Ho₄CSe₃ (Cmmm, #65) was studied in r2SCAN meta-GGA, where its intrinsic coherence length ξ0 from r²SCAN equals 4288 nm, its intrinsic London penetration depth calculated with r²SCAN equals 69 nm, its electron–phonon coupling constant times mean square phonon energy in r2SCAN equals 195 meV², its logarithmic average phonon frequency ω_log in r2SCAN equals 15.9 meV and its pair-breaking current density in the absence of defects equals 0.00 MA/cm².